Q: What does DFT-PBEsol give for Pt5V [#65]?
A: The polycrystalline longitudinal sound velocity is 4.666 km/s, the transverse acoustic velocity v_T in polycrystalline form is 2.350 km/s and the Debye temperature derived from elastic moduli is 320.9 K.

Task: estimate the BEEF-vdW result for BCo3Hf [#221].
Answer: polycrystalline longitudinal sound velocity 5.785 km/s, transverse acoustic velocity v_T in polycrystalline form 3.155 km/s and Debye temperature derived from elastic moduli 464.1 K